formula  space group  case  theory  remark  ¹⁷⁷Hf isotropic hyperfine parameter a_iso [MHz]  b(¹⁷⁷Hf) in A∥ = a + 2b [MHz]
monoclinic HfO₂  P2₁/c, no. 14  Y_Hf, charge 0, spin 1/2, about C1 symmetry, nucleus: Hf with 7 O at 2.05 to 2.25 Å, 3.52 Å from the atom with the most spin  HSE  a lower, rearranged state exists; the isotropic part lacks core polarization  -2.36  -0.05